{"compound": "TiNbB2", "space_group": "Amm2, orthorhombic", "method": "Meep, on r2SCAN", "contrast of the mask's dense lines [%]": 94.7, "mask's difference in best focus between two pitches [nm]": 6.4}
{"compound": "ordered MoGe0.5Si0.5", "space_group": "P-6m2, hexagonal", "method": "Meep, on r2SCAN", "contrast of the mask's dense lines [%]": 96.7, "mask's difference in best focus between two pitches [nm]": 5.2}
{"compound": "TaNb2Bi", "space_group": "P42/mmc", "method": "Meep, on r2SCAN", "contrast of the mask's dense lines [%]": 94.2, "mask's difference in best focus between two pitches [nm]": 6.9}
{"compound": "Ta3WNi4B4", "space_group": "Pmm2", "method": "Meep, on r2SCAN", "contrast of the mask's dense lines [%]": 95.3, "mask's difference in best focus between two pitches [nm]": 6.4}